Computed values

crystal & symmetry & functional & result \\
\hline
orthorhombic ScRhIr2B2 & Cmmm, #65 & DFT-r2SCAN & mean Bader charge (Sc) 1.59 e; mean Bader charge (Rh) -0.40 e; mean Bader charge (Ir) -0.67 e; mean Bader charge (B) 0.08 e \\
TlAcCl4 & Pnma & r²SCAN+rVV10 & mean Bader charge (Tl) 0.76 e; mean Bader charge (Ac) 2.27 e; mean Bader charge (Cl) -0.76 e \\
Hf6Fe5Ga & Immm & DFT-r2SCAN & mean Bader charge (Hf) 1.25 e; mean Bader charge (Fe) -1.26 e; mean Bader charge (Ga) -1.17 e \\
orthorhombic NaV6O11 & Cmc2_1, #36 & r²SCAN+U & mean Bader charge (Na) 0.91 e; mean Bader charge (V) 2.08 e; mean Bader charge (O) -1.22 e \\
orthorhombic (HBr)2(HI) & Cmc2_1, #36 & r²SCAN+rVV10 & mean Bader charge (H) 0.13 e; mean Bader charge (I) 0.01 e; mean Bader charge (Br) -0.20 e \\
orthorhombic KSrPO4 & Pnma, #62 & DFT-r2SCAN & mean Bader charge (K) 0.85 e; mean Bader charge (Sr) 1.68 e; mean Bader charge (P) 3.85 e; mean Bader charge (O) -1.60 e \\
V & Fd-3m & DFT-r2SCAN & mean Bader charge (V) 0.00 e \\
orthorhombic MgRhIr2 & Imma, #74 & DFT-r2SCAN & mean Bader charge (Mg) 1.62 e; mean Bader charge (Rh) -0.43 e; mean Bader charge (Ir) -0.59 e \\
cubic Ti2CrNi & Fm-3m, #225 & DFT-r2SCAN & mean Bader charge (Ti) 1.15 e; mean Bader charge (Cr) -0.76 e; mean Bader charge (Ni) -1.55 e \\
hexagonal YZnIn & P-6m2, #187 & DFT-r2SCAN & mean Bader charge (Y) 1.55 e; mean Bader charge (Zn) -0.65 e; mean Bader charge (In) -0.90 e \\
tetragonal Co4Ni5 & I4/m, #87 & DFT-r2SCAN & mean Bader charge (Co) 0.10 e; mean Bader charge (Ni) -0.08 e \\
hexagonal Mg5Au4 & P6_3/mcm, #193 & DFT-r2SCAN & mean Bader charge (Mg) 1.58 e; mean Bader charge (Au) -1.98 e \\